Calculations on a surface Ru atom (bonded to 6 Al and 4 Ru, and to O of the adsorbate; level with the adsorbate-free surface's top heavy atom) beside intact adsorbed HCOOH on clean RuAl(110) surface (adsorbate coverage of 1.00 per nm²) with r2SCAN ΔSCF on r2SCAN+rVV10 geometries (remark: its lab check passed, but had no case like this; at best metastable, as a reacted form is lower) yield a Ru 3d5/2 core-level shift with respect to the substrate line of -0.01 eV, an initial-state term of ΔEB(Ru 3d5/2) relative to the substrate line of 0.12 eV and a Ru 3d5/2 core-level shift from the substrate line (final-state part only) of -0.13 eV.